Q: What does r²SCAN with HSE06 band edges give for Cr incorporated on the Nb sublattice (Cr_Nb) in NbLaCa2O6 [Pc, #7] (in the growth that favours it most)?
A: The formation energy with Fermi level in mid gap is 0.68 eV.

Q: What does r²SCAN with HSE06 band edges give for Al incorporated on the Ge sublattice (Al_Ge) in Pb3GeO5 [P21, #4] (in the growth that favours it most) (remark: further charges may be stable)?
A: The formation energy with Fermi level in mid gap is 0.40 eV.